We ran GGA-PBEsol on tetragonal ordered Hf0.5Zr0.5SiO4 [I-4m2] and found that its highest Γ-point phonon frequency of the simulation cell is 1010 cm-1 and its E_mix (ref. HfSiO4 and ZrSiO4, both I41/amd) is 0.098 meV atom⁻¹.

We ran r²SCAN on GaAlAsP [P3m1] and found that its highest Γ-point phonon frequency of the simulation cell is 423.0 cm-1.

We ran GFN1-xTB (tight binding) on monoclinic ordered Ga0.75Al0.25As0.125P0.625Sb0.25 [Pm] and found that its highest Γ-point phonon frequency of the simulation cell is 376.8 cm-1 and its E_mix (ref. Ga3AlAs3Sb and Ga3AlP3Sb, both R3m) is -10.68 meV atom⁻¹.

We ran GFN1-xTB (tight binding) on 3C-SiC [F-43m] and found that its highest Γ-point phonon frequency of the simulation cell is 712.8 cm-1.

When rhombohedral ordered LiTa0.5Nb0.5O3 [R3] is calculated with LDA, the highest Γ-point phonon frequency of the simulation cell is 905.3 cm-1 and the E_mix (ref. LiNbO3 and LiTaO3, both R3c) is 1.351 meV atom⁻¹.

When orthorhombic Li3La3Si4 [Amm2] is calculated with MACE-MPA-0 (machine-learned potential), the highest Γ-point phonon frequency of the simulation cell is 416.4 cm-1.

We ran PBE+D3(BJ) on orthorhombic BeIBr [Ima2] and found that its highest Γ-point phonon frequency of the simulation cell is 546.1 cm-1 and its E_mix (ref. BeBr2 and BeI2, both Ibam) is 6.541 meV atom⁻¹.

When monoclinic YAlScGaN4 [Cm] is calculated with r²SCAN, the highest Γ-point phonon frequency of the simulation cell is 720.5 cm-1 and the E_mix (ref. Y2ScGaN4 and Al2ScGaN4, both Cm) is 70.09 meV atom⁻¹.

When cubic InP [F-43m] is calculated with MACE-MPA-0 (machine-learned potential), the highest Γ-point phonon frequency of the simulation cell is 312.3 cm-1.

We ran GGA-PBEsol on rhombohedral ordered Si2.5Ge0.5N4 [R-3m] and found that its highest Γ-point phonon frequency of the simulation cell is 927.4 cm-1 and its E_mix (ref. Ge3N4 and Si3N4, both Fd-3m) is 36.69 meV atom⁻¹.

When tetragonal Nb2Se8I [I422] is calculated with MACE-MPA-0 (machine-learned potential), the highest Γ-point phonon frequency of the simulation cell is 275.4 cm-1.

When tetragonal ordered Hf0.5Zr2.5N4 [I-4] is calculated with GGA-PBEsol, the highest Γ-point phonon frequency of the simulation cell is 769.1 cm-1 and the E_mix (ref. Hf3N4 and Zr3N4, both I-43d) is 0.282 meV atom⁻¹.

When tetragonal SnO2 [P42/nmc] is calculated with r2SCAN+D3(BJ), the highest Γ-point phonon frequency of the simulation cell is 742.5 cm-1.

We ran SevenNet-0 (machine-learned potential) on monoclinic Ge2BiSbTe2Se3 [Cm] and found that its highest Γ-point phonon frequency of the simulation cell is 168.7 cm-1.

When CuPt-ordered GaP0.5As0.5 [R3m] is calculated with LDA, the highest Γ-point phonon frequency of the simulation cell is 379.0 cm-1.

When rhombohedral ordered Ba0.5Sr0.5TiO3 [R3m] is calculated with rigid-ion Morse (force field) (remark: doubtful), the highest Γ-point phonon frequency of the simulation cell is 808.3 cm-1.

We ran GGA-PBE on Be2SeS [P-4m2] and found that its highest Γ-point phonon frequency of the simulation cell is 633.5 cm-1 and its E_mix (ref. BeSe and BeS, both F-43m) is 15.63 meV atom⁻¹.

When a two-dimensional (2D) nanosheet of ordered SbTa0.5Nb0.5S4 is calculated with r2SCAN+D3(BJ)-ATM, the highest Γ-point phonon frequency of the simulation cell is 350.1 cm-1.

We ran GGA-PBEsol on TiO2 [P3121] and found that its highest Γ-point phonon frequency of the simulation cell is 975.2 cm-1.

We ran GGA-PBEsol on cubic ordered Al0.25Ga0.75Sb [P-43m] (remark: doubtful) and found that its highest Γ-point phonon frequency of the simulation cell is 313.7 cm-1.

We ran MACE-MPA-0 (machine-learned potential) on trigonal Si8GeC5Sn2 [P3m1] and found that its highest Γ-point phonon frequency of the simulation cell is 852.6 cm-1.

We ran PBE+D3(BJ) on hexagonal Al4B4N4As3P [P-6m2] and found that its highest Γ-point phonon frequency of the simulation cell is 1004 cm-1 and its E_mix (ref. AlBNAs and AlBNP, both P-6m2) is -3.383 meV atom⁻¹.

When BaPb3S2O10 [Cm] is calculated with SevenNet-l3i5 (machine-learned potential), the highest Γ-point phonon frequency of the simulation cell is 1036 cm-1 and the E_mix (ref. Pb2SO5 and Ba2SO5, both C2/m) is -32.67 meV atom⁻¹.

We ran GGA-PBEsol on LiNbO3-type MgTiO3 [R3c] and found that its highest Γ-point phonon frequency of the simulation cell is 780.4 cm-1.

We ran PET-OMat-S (machine-learned potential) on monoclinic Ca2Si2AsP2Br3 [Cm] and found that its highest Γ-point phonon frequency of the simulation cell is 480.9 cm-1.

When trigonal Na2TeO3 [P-3] is calculated with GGA-PBEsol, the highest Γ-point phonon frequency of the simulation cell is 733.5 cm-1.

When a two-dimensional (2D) nanosheet of SnPb3TeSSe2 is calculated with GGA-PBE, the highest Γ-point phonon frequency of the simulation cell is 233.8 cm-1 and the ΔE_mix vs. isostructural 2D SnPb3S2Se2 and 2D SnPb3Te2Se2 is -5.255 meV atom⁻¹.

We ran MACE-MPA-0 (machine-learned potential) on orthorhombic YIn3As2Br6 [Fmmm] and found that its highest Γ-point phonon frequency of the simulation cell is 193.6 cm-1.

When zinc-blende SiGe [F-43m] is calculated with GFN1-xTB (tight binding), the highest Γ-point phonon frequency of the simulation cell is 331.8 cm-1 and the mixing enthalpy (reference states: Ge and Si, both in space group Fd-3m) is -50.40 meV atom⁻¹.

When monoclinic TiSi2O6 [C2] is calculated with r²SCAN, the highest Γ-point phonon frequency of the simulation cell is 1109 cm-1 and the E_mix (ref. SiO2 and TiO2, both P3121) is 6.663 meV atom⁻¹.

When Al3GaAs4 [P-43m] is calculated with r²SCAN, the highest Γ-point phonon frequency of the simulation cell is 381.2 cm-1.

When hexagonal Y4BiSbS3 [P-6m2] is calculated with PET-OMat-S (machine-learned potential), the highest Γ-point phonon frequency of the simulation cell is 320.9 cm-1 and the E_mix (ref. Y4Sb2S3 and Y4Bi2S3, both P-6m2) is 1.201 meV atom⁻¹.